According to GGA-PBEsol, cubic perovskite YAlO3 (space group Pm-3m) has an incompressibility of 216 GPa. When YAlO3 (GdFeO3-type perovskite, Pnma) is measured, the bulk modulus is 192 GPa (isothermal, from high-pressure compression).